Q: What does EV93 give for Ba2O3Sr (No. 164)?
A: The hole mass (harmonic mean over directions) is 1.645 m_e.

Task: estimate the vdW-DF-C09 result for Ga2N3Sc (No. 44) (remark: doubtful).
Answer: hole mass (harmonic mean over directions) 1.305 m_e

Q: What does MS1 give for ordered Ba0.5Sr1.5MgSbAs (No. 8)?
A: The hole mass (harmonic mean over directions) is 0.454 m_e.

Task: estimate the LAK result for C6HfSi5 (No. 146).
Answer: hole mass (harmonic mean over directions) 1.068 m_e

Task: estimate the r²SCAN+D4 result for Na2CdI4 (Cmmm).
Answer: hole mass (harmonic mean over directions) 1.074 m_e

Q: What does r²SCAN give for AuS3SrY (No. 63)?
A: The hole mass (harmonic mean over directions) is 0.627 m_e.

Task: estimate the vdW-DF2 result for CsI3K2 (No. 164).
Answer: hole mass (harmonic mean over directions) 1.122 m_e, shear modulus (Hill average) 5.77 GPa, Young's modulus (Hill average) 14.88 GPa, elastic constant C11 18.68 GPa and elastic constant C12 6.33 GPa

Q: What does rVV10 give for ordered Mg0.5Hg0.5C2N2S2 (No. 82) (remark: doubtful)?
A: The hole mass (harmonic mean over directions) is 2.937 m_e.

Q: What does PBEsol give for IORb3 (No. 221)?
A: The hole mass (harmonic mean over directions) is 0.945 m_e, the shear modulus (Hill average) is 11.73 GPa, the Young's modulus (Hill average) is 28.98 GPa, the elastic constant C11 is 38.84 GPa and the elastic constant C12 is 7.97 GPa.

Task: estimate the AM05 result for BeCd2MgSe3Te (No. 8).
Answer: hole mass (harmonic mean over directions) 0.328 m_e and energy of mixing from BeMgCd2Te4 and BeMgCd2Se4 in the P-42m structure 13.71 meV/atom

Q: What does PBEsol give for Ca2BaTe3 (P-3m1)?
A: The hole mass (harmonic mean over directions) is 0.326 m_e, the shear modulus (Hill average) is 21.78 GPa, the Young's modulus (Hill average) is 54.69 GPa, the elastic constant C11 is 63.56 GPa and the elastic constant C12 is 20.29 GPa.

Task: estimate the r²SCAN result for GaN6Sc5 (No. 10).
Answer: hole mass (harmonic mean over directions) 0.410 m_e

Q: What does PBEsol+D3(BJ) give for Cd4Mg2SSe3Te2 (No. 5)?
A: The hole mass (harmonic mean over directions) is 0.245 m_e.

Task: estimate the r²SCAN+rVV10 result for N2OSiTi (No. 107).
Answer: hole mass (harmonic mean over directions) 0.717 m_e

Q: What does mTASK give for ordered Sn0.5Si0.5S2 (No. 82)?
A: The hole mass (harmonic mean over directions) is 0.995 m_e.

Task: estimate the r²SCAN+SOC result for ordered YSc0.5In0.5N2 (No. 47).
Answer: hole mass (harmonic mean over directions) 0.425 m_e